Simulation summary

Crystal	Symmetry	System	Method	Remark	Result
gas-phase reaction [Zr(iPr)4]2 → 2 Zr(iPr)4	-	-	ωB97M-V//PBE0-D3(BJ)	not checked against measurements; the dimer is a loose pair	dissociation enthalpy at 298 K 34.3 kJ/mol; Gibbs energy of reaction at 298 K and 1 bar -28 kJ/mol; Gibbs energy of reaction at 500 K and 1 bar -73 kJ/mol; Gibbs energy of reaction at 700 K and 1 bar -117 kJ/mol
amorphous ternary oxide containing gallium and zinc in a mole ratio of 1 to 5	-	Zn atom (neighbours O at 1.93, 1.93 and 1.94 Å; nearest metal Zn at 2.88 Å; 1.83 Å from the defect) at an O vacancy (charge +1; the missing O was bonded to 4 Zn; nearest metals Zn at 1.8 Å, Zn at 2.1 Å, Zn at 2.3 Å, Zn at 2.5 Å and Zn at 3.4 Å)	HSE06 on r2SCAN geometries	not checked against measurements; a learned potential made the glass; the isotropic part lacks core polarization; this form is never the stable one in HSE06	isotropic ⁶⁷Zn hyperfine coupling 96.0 MHz; principal ⁶⁷Zn hyperfine value (smallest in size) 88.0 MHz; principal ⁶⁷Zn hyperfine value (middle in size) 91.0 MHz; principal ⁶⁷Zn hyperfine value (largest in size) 109 MHz
the reaction CH3Br* → CH3* + Br* on N/Ti-terminated TiN(100)	-	-	harmonic transition-state theory on RPBE//rev-vdW-DF2	the reactant is unbound in this method, so this means little	log10 of the forward rate constant in s⁻¹ (200 °C) 10.2; log10 of the forward rate constant in s⁻¹ (300 °C) 10.8; log10 of the forward rate constant in s⁻¹ (400 °C) 11.2
Pd3Te2	Cmcm	r2SCAN structure, axes a < c < b	r2SCAN+SOC + Boltzmann transport with a constant relaxation time	the same calculation in r2SCAN missed its lab check on Hall coefficients for a constant mean free path; a component's sign depends on the scattering that is assumed; so anisotropic that a polycrystal's value can lie far from the mean	ordinary weak-field Hall coefficient at 295 K (negative if electron-like) (field along a) 1.11 ×10⁻¹⁰ m³/C; ordinary weak-field Hall coefficient at 295 K (negative if electron-like) (field along b) -0.640 ×10⁻¹⁰ m³/C; ordinary weak-field Hall coefficient at 295 K (negative if electron-like) (field along c) 1.69 ×10⁻¹⁰ m³/C; ordinary weak-field Hall coefficient at 295 K (negative if electron-like) (averaged over directions) 0.721 ×10⁻¹⁰ m³/C